DFT results

compound & space group & functional & result \\
\hline
Y$_{2}$RhAu & P4/mmm, #123 & r2SCAN & real relative permittivity (n² − k²) at 633 nm -3.7; absorptive part ε$_{2}$ of the complex permittivity for 633 nm light 7.1 \\
Sr6MgAg5 & Immm & r2SCAN & 400–700 nm absorption cross section per volume of a sphere in water in the small-particle limit 32 μm²/μm³; 700–1350 nm absorption cross section per volume of a sphere in water in the small-particle limit 14 μm²/μm³ \\